DFT results

formula	symmetry	system	method	remark	average electron effective mass [m₀]
monoclinic Bi2Sb2STe5	Cm	ultrathin sheet, 2L	SCAN	-	0.10
tetragonal SrSiAs2	I-42d	-	MS2	-	0.39
tetragonal BaBiS2F	P4/nmm	-	DFT (PBEsol)	-	0.18
monoclinic MnS6F2	C2/m	-	rVV10	not the ground state	0.77
monoclinic Ca3Nb2O8	C2/m	-	DFT (PBEsol)	-	0.59
rhombohedral Pb4CdS3Se2	R3m	-	DFT (PBEsol)	doubtful	0.14
orthorhombic ScTaN2O	Ima2	-	DFT (PBEsol)	-	0.45
rhombohedral YInSe2	R3m	-	HISS	-	0.48
rhombohedral ZnCdSn2O6	R32	-	PBEsol+U	-	0.16
monoclinic ScSb3Se4TeS	Pm	-	DFT (LDA)	doubtful: the gap is so narrow that the bands may be inverted	0.32
Sb2SeTe2	P-1	-	r2SCAN+D3(BJ)	doubtful: the gap is so narrow that the bands may be inverted	0.12
tetragonal Ba4PBiO	I4mm	-	HISS+SOC	-	0.25
monoclinic MgCdZn4O6	C2/m	-	DFT (r2SCAN)	-	0.22
rhombohedral Sn3S4Se2	R3	ultrathin sheet, 1 layer thick	DFT (LDA)	-	0.33
tetragonal Ba2Sr2P2O	I4/mmm	-	DFT (r2SCAN)	-	0.27
Pb2HfZr5O14	Pm	-	DFT (r2SCAN)	-	1.03